Calculated properties

compound & symmetry & system & functional & remark & result \\
\hline
gas-phase protolysis Cu(P(CH3)3)Cp + CH3OH → Cu(P(CH3)3)(CH3O) + CpH & - & - & transition-state theory with Eckart tunneling on PBE0-D3(BJ)//ωB97X-D3(BJ) & the same calculation in ωB97M-V missed its lab check on rates & log10 of the bimolecular rate constant in cm³/(molecule·s) at 100 °C (high-pressure limit) -21.9; log10 of the bimolecular rate constant in cm³/(molecule·s) at 200 °C (high-pressure limit) -20.4; log10 of the bimolecular rate constant in cm³/(molecule·s) at 300 °C (high-pressure limit) -19.4; log10 of the bimolecular rate constant in cm³/(molecule·s) at 400 °C (high-pressure limit) -18.6 \\
reaction RhCp(CO)2* + O* → Rh(CO)2* + cyclo[CH(O)CHCHCHCH]* on Rh(211) precovered with 7.9 O per nm² & - & 1.78 nm² surface supercell & RPBE//rev-vdW-DF2 & the layer rearranges into a higher form than its reference, and a lower one may exist; an adsorbate's ring lies on the surface, and has nearly left its metal & activation barrier with respect to the separately adsorbed reactants 1.68 eV \\
adsorbate-free InP(110) & - & reaction GaCl3(g) → GaCl2* + Cl* (dissociative adsorption; GaCl2 goes to the P atom and Cl to the In atom) at two bonded surface atoms (bare In and bare P), surface cell area 1.47 nm² & r²SCAN+rVV10 & not checked against measurements & adsorption energy before reaction (negative if bound) -2.54 eV; energy change on going from the separated reactants to the product -1.91 eV \\
amorphous Ga-Zn-O with Ga:Zn = 1:5 & - & Zn atom (bonded to 4 O at 1.93 to 2.15 Å), non-defective cell, melt-quench realization 4 & r2SCAN & such values missed their lab check; a learned potential made the glass & zinc-67 quadrupolar coupling C_Q -20.6 MHz; electric field gradient asymmetry parameter 0.51 \\
Au_6 on OH-covered monoclinic HfO$_2$($\bar{1}$11) (terminal OH: 2.3 nm⁻², bridging OH: 2.3 nm⁻²) & - & before reaction with the surface & PBEsol & the same calculation in r2SCAN+rVV10 missed its lab check; rests on an intact structure that is metastable against reacting with the surface; the flat form isn't level & energy of the heaped or upright form relative to the flat-lying form -0.02 eV \\
formation of WH(PH$_2$)(CO)$_5$ from W(CO)$_5$ and PH$_3$ by gas-phase oxidative addition & - & - & PW6B95-D3(BJ)//ωB97X-D3(BJ) & the same calculation in ωB97M-V missed its lab check on transition metals' reaction enthalpies; a species has a lower, rearranged form & Δ$_r$H(298 K) -37.3 kJ mol⁻¹ \\
wurtzite GaN & P63mc & As on N's site next to Ca on Ga's site, in its lowest form at each charge & DD-r²SCAN & not checked against measurements & P$_{min}$ (q = +2, E$_F$ at VBM), lowest principal value of the elastic dipole tensor P$_{ij}$ (P > 0 for expansion) 22.4 eV; intermediate principal value of the elastic dipole tensor (positive = expansive) for charge state +2, Fermi level at the VBM 31.2 eV; elastic dipole tensor, max. principal value (q = +2, E$_F$ at VBM, > 0 for expansion) 43.8 eV \\
H interstitial in amorphous In-Ga-Zn-O (In:Ga:Zn = 2:3:1) & - & 174-atom model no. 6, E$_F$ = E$_{CBM}$, chemical potential from ½H$_2$ & DD-PBE0 & a learned potential made the glass; not checked against measurements & minimum formation energy among the sites for charge +1 -0.59 eV \\
CH$_3$CH$_2$I* → C$_2$H$_5$* + I* reaction on toluene-precovered (1.1 toluene/nm²) Mo(110) & - & 1.75 nm² surface supercell & RPBE//rev-vdW-DF2 & any barrier to entering the layer is left out; further bonds break past the saddle & saddle-point energy with respect to the gaseous reactant -0.18 eV \\
lone Ni adatom at a square-microfaceted A step on Ag(111) & - & - & transition-state theory on PBEsol with r²SCAN+rVV10's prefactor & the same calculation in r2SCAN+rVV10 missed its lab check on barriers; functionals disagree on its spin & rate constant k(25 °C) per path for hops along the step's lower edge 1600 s⁻¹; rate constant k(100 °C) per path for hops along the step's lower edge 120000 s⁻¹; rate constant k(250 °C) per path for hops along the step's lower edge 1.8e+07 s⁻¹; rate constant k(400 °C) per path for hops along the step's lower edge 2.8e+08 s⁻¹ \\
AlN & - & Ge-Ge pair (Ge$_\text{Al}$–Ge$_\text{Al}$), charge +1, spin 1/2, about Cs symmetry, nucleus: Al with 4 N at 1.88 to 1.90 Å, 6.23 Å from the atom with the most spin, mean of 2 alike & r²SCAN on HSE06 geometries & this charge is never the stable one & ²⁷Al quadrupolar coupling constant 1.82 MHz; local spin population from Voronoi analysis 0.003 electrons \\
alpha-quartz SiO2 & P3221 & Al on Si's site next to Ge on Si's site, net spin 1 μB at charge 0 and 0 μB at charge -1 & r²SCAN + one-dimensional multiphonon theory with HSE06 coupling & from an extrapolated curve; near or past the s-wave limit, so it only shows fast capture; depends on where the coupling is taken; such values missed their lab check badly, and real capture can be far faster & direct MPE hole capture cross section at 300 K (initial charge -1) 1.2e-12 cm² \\
substitutional Zn on the Mo site in amorphous MoN & - & averaged over the different sites & PBEsol on r²SCAN geometries & not checked against measurements; a learned potential made the glass & substitutional energy with respect to bulk zinc and bulk molybdenum 1.64 eV \\
polar Pca2₁ orthorhombic ZrO$_2$ & - & (011) film, biaxial strain ε = -3%, uniform switching, oxygen passing through the cation planes via the Pbcm structure & PBEsol & the same calculation in r2SCAN+rVV10 missed its lab check; real films switch at far lower fields & intrinsic E$_c$ from the steepest slope of the path (forward) 13.7 MV/cm; intrinsic coercive field from max. dE/dP along the path, backward switching 13.6 MV/cm \\
bare NiAl(110) & - & C atom (bonded to 3 H and C; 3.7 Å above the adsorbate-free surface's top heavy atom) of intact adsorbed iPrOH, coverage 1.08 per nm² & r²SCAN ΔSCF on r²SCAN+rVV10 geometries & not checked against measurements & initial-state part of the C 1s shift (relative to C bonded to 3 H and C in gaseous iPrOH, a mean over 2 such atoms, after adding the adsorbate-free surface's work function) 1.32 eV \\
amorphous Al2O3 on amorphous InGaZn4O7 & - & Zn atom (bonded to 4 O at 1.96 to 2.13 Å; 4.1 Å from the defect's centre; 1.3 Å into the amorphous Al2O3 from the interface) at C on O's site with added H (charge +7; 2.8 Å into the amorphous InGaZn4O7 from the interface) in a stack & r²SCAN ΔSCF on HSE06 geometries & atoms' shifts narrowly missed their lab check; one small model of the interface; includes a wider rearrangement of the stack; an unsure alignment; atoms move off their sites; includes this model's interface dipole & Zn 2p binding energy shift relative to the average inside the defect-free amorphous InGaZn$_4$O$_7$ 1.95 eV \\
bixbyite In$_2$O$_3$ & - & Zn-Mo pair (Zn$_\text{In}$–Mo$_\text{In}$), charge +2, on the In site with 6 O at 2.13 to 2.23 Å, atom: O with 1 Mo at 1.81 Å and 2 In at 2.38 Å, 1.8 Å from the defect & PBEsol ΔSCF on r²SCAN geometries & such values missed their lab check & O 1s core-level shift relative to the perfect crystal 1.41 eV \\
Co(CO)$_3$(NO) adsorbed on the CH$_3$-precovered (4.4 nm⁻²), Al/Co-terminated CoAl(110) surface & - & 0.91 nm² surface supercell & optB88-vdW//rev-vdW-DF2 & a rough estimate, and no saddle & ΔE$_{pen}$ of the molecule through the layer, relative to the free gas-phase molecule 0.22 eV \\
polar orthorhombic (Pca21) HfO$_2$ with Ba on 6.25% of the cation sites and Ta on 12.5% of the cation sites & - & fully relaxed Hf$_{26}$Ta$_4$Ba$_2$O$_{64}$ supercell, one special quasi-random structure & r²SCAN+rVV10 & not checked against measurements & VRH bulk modulus 195 GPa; G$_{VRH}$ 103 GPa \\
clean Ni(111) single-crystal surface & - & ordered monolayer of the sulfonic acid C4H10O3S (R-SO3H → RSO3* + ½ H2, R = butyl), molecules packed at 3.21 per nm², 1 to a cell & BEEF-vdW on rev-vdW-DF2 geometries & not checked against measurements & average reaction energy per adsorbate (uncoated surface and gas as reference, negative = favourable) -1.09 eV; surface work function prior to functionalisation 5.27 eV \\
beta-Ga$_2$O$_3$ & C2/m & Se-for-O substitution, oxygen site having 4 gallium neighbours, mean distance 2.01 Å, excess of spin-up over spin-down worth 1 μB at charge +5 and 0 μB at charge +4 & HSE06 & it has rearranged away from the named sites; one charge is never the lowest (negative U); an unsure charge correction; such values missed their lab check & Franck–Condon shift d$_{FC}$ in charge state +5, from the geometry of charge state +4 1.21 eV; Huang–Rhys factor on the q = +5 potential energy surface, starting from the q = +4 structure 35; ħΩ (charge +5, +5/+4 configuration coordinate) 29 meV; Franck–Condon shift d$_{FC}$ in charge state +4, from the geometry of charge state +5 1.47 eV; Huang–Rhys factor on the q = +4 potential energy surface, starting from the q = +5 structure 40; ħΩ (charge +4, +5/+4 configuration coordinate) 32 meV \\
an SnS-type monolayer of Pb2SeTe (Pb and Se above, Pb and Te below) & - & uniform polarization reversal at fixed lattice & HSE06 on r²SCAN+rVV10 geometries & not checked against measurements; not at this method's own saddle & energy barrier ΔE for ferroelectric switching 6.34 meV per 4-atom cell \\
gas-phase dissociative ionization e⁻ + ZrCl2(NMe2) → ZrCl2 + NMe2⁺ (rearranged) + 2 e⁻ & - & - & B2GP-PLYP-D3(BJ)//ωB97X-D3(BJ) & not checked against measurements & thermodynamic threshold (T = 0 K) 9.96 eV \\
reaction Ru(EtCp)2* → Ru(cyclo[C(CH2CH3)CCHCHCH])(EtCp)* + H* on Ru(10-15) precovered with 5.9 NH per nm² & - & 1.69 nm² surface supercell & harmonic transition-state theory on RPBE//rev-vdW-DF2 & the layer rearranges into a higher form than its reference, and a lower one may exist; an adsorbate's ring lies on the surface, and has nearly left its metal; an adsorbed state may be short-lived; the search may have missed a lower arrangement of the layer; the barrier may be too low, as DFT didn't follow the whole path; may be too fast, as any rise to the separated fragments isn't counted; the reactant is unbound in this method, so this means little & log10(k$_f$/s⁻¹) at 200 °C 6.4; log10(k$_f$/s⁻¹) at 300 °C 7.5; log10(k$_f$/s⁻¹) at 400 °C 8.4 \\
H$_3$O⁺-mediated Si–O bond hydrolysis in Si(OSiH$_3$)F$_2$–OSiH$_3$ (SiO$_2$ cluster model) in aqueous solution & - & A-type (associative) path, +1 explicit H2O, 1 M etchant & ωB97M-V/SMD//B3LYP-D4 & this method missed its lab check; the change with temperature is unreliable; with so few waters the barrier may be far off & overall free-energy barrier ΔG‡ (80 °C, largest climb from the reactants or any earlier minimum) 115.2 kJ mol⁻¹; log10 of the pseudo-first-order Eyring rate constant per bond in s⁻¹ at 80 °C and 1 mol/L etchant -4.2; overall free-energy barrier ΔG‡ (160 °C, largest climb from the reactants or any earlier minimum) 129.2 kJ mol⁻¹; log10 of the pseudo-first-order Eyring rate constant per bond in s⁻¹ at 160 °C and 1 mol/L etchant -2.6 \\
gas-phase reaction between MoCl$_5$ and GeH$_3$ yielding MoCl$_4$ and GeH$_3$Cl by abstraction & - & - & ωB97X-D3(BJ) & - & Mo–Cl bond distance (reacting bond, first reactant) 2.28 Å; Mayer bond order of the reacting Mo-Cl bond in the first reactant 1.13; Hirshfeld charge q_Mo in reactant 1 0.65 e \\
gaseous Co(SiH3)(CO)2 & - & name: dicarbonyl(silyl)cobalt & binary-encounter-Bethe (BEB) theory on G0W0 levels//ωB97X-D3(BJ) & not checked against measurements; a ground state's spin is unsure & total electron-impact ionization cross section at 70 eV 14.2 Å²; total electron-impact ionization cross section at 100 eV 14.2 Å²; total electron-impact ionization cross section at 200 eV 12.1 Å²; total electron-impact ionization cross section at 500 eV 7.63 Å²; total electron-impact ionization cross section at 1000 eV 4.79 Å² \\
β-Si$_3$N$_4$(0001) carrying 6.0 nm⁻² NH$_2$ and 6.0 nm⁻² NH, NH$_2$-to-Cl exchanged at 6.0 nm⁻² & - & one impact of a neutral 50 eV Ar atom, perpendicular incidence, path 0.08 Å from H lying 0.7 Å above the top and 0.49 Å from N lying 0.1 Å below the top, slab temperature 0 K, at the time of largest force on the projectile & PBEsol on r²SCAN geometries & not checked against measurements; one trajectory, not a mean & potential energy referenced to the undisturbed surface and a distant projectile 17.19 eV \\
Ru2Si & Pnma & free-standing 0.87 nm diameter [100] nanowire, 24 atoms per repeat, as Ru16Si8 & r2SCAN & - & fractional coordination loss 1 − ⟨Z⟩/Z$_{bulk}$ of the ideal cut (neighbors within 2.94 Å) 28 %; undercoordinated atom fraction (as cut, before relaxation) 75 % \\
bilayer of α-In2Se3-type In2Te3 (fourfold side down) on α-In2Se3-type In2Te3 (fourfold side up) sliding from AcBbA BaAcB to AcBbA CbBaC stacking & - & registry given bottom first, anions in caps & optB86b-vdW & not checked against measurements & in-plane lattice parameter a constrained to the monolayer value 4.336 Å \\
wurtzite Al$_{0.67}$Sc$_{0.33}$N(0001) film sandwiched between two Mo(110) electrodes under short-circuit boundary conditions & - & 8 cation planes thick, ordered alloy with zigzag chains of the rarer cation, bcc Mo strained to fit the film, abrupt single-domain model, with W in place of the metal of the electrode's first plane at its top interface, polarized away from the top interface & LDA on r²SCAN+rVV10 geometries & the same calculation in HSE06 missed its lab check & n-type Schottky barrier with polarisation pointing away from the interface 0.75 eV; electron Schottky barrier height with polarization pointing toward the interface 1.12 eV; depth of the valence-band maximum below the electrode Fermi level (P away from the interface) 2.05 eV; hole Schottky barrier height with polarization pointing toward the interface 1.68 eV \\
amorphous In-Ga-Zn-O (In:Ga:Zn = 4:1:1) & - & O atom (of those within 4 Å) whose 1s level changes most at an O vacancy (charge +2) & r²SCAN with half a core hole & such values missed their lab check; a learned potential made the glass; some sites include a lasting rearrangement of the glass & 1σ scatter in the centre of gravity of the oxygen K-edge absorption among 31 sites 0.34 eV; center of gravity of the O K-edge absorption between 528 and 548 eV, averaged over the 5 sites with 2 In and 1 Ga nearest neighbors (1 eV broadening, calibrated against the experimental ZnO peak) 538.59 eV; mean O K-edge centroid energy for O bonded to 2 In, 1 Ga and 1 Zn (4 sites, 528–548 eV window, 1 eV broadening, calibrated against the experimental ZnO peak) 538.56 eV; centre of gravity of the oxygen K-edge absorption spectrum over 528–548 eV, with 1 eV broadening and calibration to the measured peak of ZnO, averaged across the 5 sites with 3 In as bonded neighbours 538.21 eV; centre of gravity of the oxygen K-edge absorption spectrum over 528–548 eV, with 1 eV broadening and calibration to the measured peak of ZnO, averaged across the 6 sites with 4 In as bonded neighbours 538.13 eV; mean O K-edge centroid energy for O bonded to 1 In, 1 Ga and 1 Zn (4 sites, 528–548 eV window, 1 eV broadening, calibrated against the experimental ZnO peak) 538.84 eV \\